Simulation summary

antiparallel bilayer of GaSe-type AlS on GaS in AbbA BaaB stacking, stacking listed bottom to top, anions in uppercase, layers strained to a common in-plane lattice constant
functional: r²SCAN+rVV10
remark: not checked against measurements
valence band maximum relative to the vacuum above (at 0.20 of the way from Γ to K): -6.210 eV
share of the valence band maximum on layer 1 from the bottom: 53 %
share of the valence band maximum on layer 2 from the bottom: 47 %
conduction band minimum relative to the vacuum above (at M): -4.064 eV
share of the conduction band minimum on layer 1 from the bottom: 11 %
share of the conduction band minimum on layer 2 from the bottom: 89 %

1L-GeTe in the SnS-type phase, after relaxation of an initially polar structure
functional: DFT-r2SCAN
remark: not checked against measurements; another form is lower than the polar one
valence band maximum relative to the vacuum above: -4.341 eV
conduction band minimum relative to the vacuum above: -3.304 eV

a bilayer of GaSe-type GaInS2 (S-In-Ga-S from the bottom) on GaSe in AbbA CbbC stacking, sites lettered from the bottom, anions in capitals, strained to a common lattice
functional: HSE06 on r²SCAN+rVV10 geometries
remark: not checked against measurements
valence band maximum relative to the vacuum above (at 0.17 of the way from Γ to K): -5.844 eV
share of the valence band maximum on layer 1 from the bottom: 85 %
share of the valence band maximum on layer 2 from the bottom: 15 %
conduction band minimum relative to the vacuum above (at Γ): -3.888 eV
share of the conduction band minimum on layer 1 from the bottom: 5 %
share of the conduction band minimum on layer 2 from the bottom: 95 %

antiparallel-stacked CdCl2 bilayer in the AbC AcB configuration, stacking order: bottom → top, anions: uppercase
functional: HSE06 on r²SCAN+rVV10 geometries
remark: not checked against measurements
valence band maximum relative to the vacuum above (at Γ): -8.895 eV
share of the valence band maximum on layer 1 from the bottom: 40 %
share of the valence band maximum on layer 2 from the bottom: 60 %
conduction band minimum relative to the vacuum above (at Γ): -3.676 eV
share of the conduction band minimum on layer 1 from the bottom: 52 %
share of the conduction band minimum on layer 2 from the bottom: 48 %

5-layer stack of H-MoTe2 in AbA CaC AbA BcB CaC stacking, stacking order: bottom → top, anions: uppercase
functional: optB86b-vdW
remark: not checked against measurements
valence band maximum relative to the vacuum above: -5.029 eV
conduction band minimum relative to the vacuum above: -4.234 eV

vertically stacked bilayer of SnSSe over SnS2 (SnSSe ordered S-Sn-Se from below) in AbC BcA stacking, stacking listed bottom to top, anions in uppercase, layers strained to a common in-plane lattice constant
functional: r²SCAN+rVV10
remark: not checked against measurements
valence band maximum relative to the vacuum above (at Γ): -6.235 eV
share of the valence band maximum on layer 1 from the bottom: 0.00 %
share of the valence band maximum on layer 2 from the bottom: 100 %
conduction band minimum relative to the vacuum above (at M): -5.163 eV
share of the conduction band minimum on layer 1 from the bottom: 38 %
share of the conduction band minimum on layer 2 from the bottom: 62 %

α-In2Se3-type monolayer of Ga2SSe2 (S-Ga-Se-Ga-Se from the bottom), polar initial geometry, 4-coordinated metal lower and 6-coordinated metal upper, then relaxed
functional: r²SCAN+rVV10
remark: not checked against measurements
valence band maximum relative to the vacuum above (at 0.28 of the way from Γ to M): -6.225 eV
conduction band minimum relative to the vacuum above (at Γ): -5.109 eV

AbBcA BaCcB-stacked bilayer In2Te3 (α-In2Se3 structure) with the tetrahedral sides facing outward, stacking order: bottom → top, anions: uppercase
functional: HSE06 on r²SCAN+rVV10 geometries
remark: not checked against measurements; a layer's own planes slip at some shifts, so it may keep its form only by symmetry
valence band maximum relative to the vacuum above (at 0.33 of the way from Γ to M): -4.851 eV
share of the valence band maximum on layer 1 from the bottom: 62 %
share of the valence band maximum on layer 2 from the bottom: 38 %
conduction band minimum relative to the vacuum above (at Γ): -3.785 eV
share of the conduction band minimum on layer 1 from the bottom: 46 %
share of the conduction band minimum on layer 2 from the bottom: 54 %

R-type WGe2N4 bilayer with AbBcBbA BcCaCcB stacking, stacking order: bottom → top, anions: uppercase
functional: optB86b-vdW
remark: not checked against measurements
valence band maximum relative to the vacuum above: -5.343 eV
conduction band minimum relative to the vacuum above: -4.188 eV

a bilayer of WSiGeN4 (N-Si-N-W-N-Ge-N from the bottom) on MoSi2N4 in AbBcBbA CaAbAaC stacking, sites lettered from the bottom, anions in capitals, strained to a common lattice
functional: optB86b-vdW
remark: not checked against measurements
valence band maximum relative to the vacuum above: -5.802 eV
conduction band minimum relative to the vacuum above: -4.600 eV

parallel bilayer of CdI2-type ZnBr2 on GaSe in AbbA BcA stacking, stacking listed bottom to top, anions in uppercase, layers strained to a common in-plane lattice constant
functional: rev-vdW-DF2 with spin-orbit coupling
remark: not checked against measurements
valence band maximum relative to the vacuum above (at 0.21 of the way from Γ to K): -5.887 eV
share of the valence band maximum on layer 1 from the bottom: 94 %
share of the valence band maximum on layer 2 from the bottom: 6 %
conduction band minimum relative to the vacuum above (at Γ): -4.093 eV
share of the conduction band minimum on layer 1 from the bottom: 74 %
share of the conduction band minimum on layer 2 from the bottom: 26 %

a bilayer of GaSe-type GaInSe2 (Se-Ga-In-Se from the bottom) on SnSe2 in AbC AccA stacking, sites lettered from the bottom, anions in capitals, strained to a common lattice
functional: r²SCAN+rVV10
remark: not checked against measurements
valence band maximum relative to the vacuum above (at 0.25 of the way from Γ to K): -6.238 eV
share of the valence band maximum on layer 1 from the bottom: 15 %
share of the valence band maximum on layer 2 from the bottom: 85 %
conduction band minimum relative to the vacuum above (at M): -5.477 eV
share of the conduction band minimum on layer 1 from the bottom: 96 %
share of the conduction band minimum on layer 2 from the bottom: 4 %